| crystal | symmetry | functional | remark | EuMgBi<sub>2</sub>–SrMgBi<sub>2</sub> mixing energy (I4/mmm endmembers as reference) [meV per atom] |
|---|---|---|---|---|
| SrEuMg<sub>2</sub>Bi<sub>4</sub> intermetallic | Cmcm | HSEsol | doubtful: it includes the strain energy of another functional's geometry | -1.360 |